Calculated properties

hcp Fe [P63/mmc] (+2.25% shear strain between [0001] and [1-100]) was studied in DFT (PBEsol), where its lowest optical phonon frequency at Γ (imaginary shown as negative) equals 246.4 cm^-1.
tetragonal InScB2Sb4 [I-42m, tetragonal] was studied in MACE-MPA-0 (machine-learned potential) (remark: doubtful: it relaxed to a cell whose proportions differ from the given one's by over 8%; without LO-TO splitting), where its highest optical phonon frequency at Γ equals 437 cm^-1.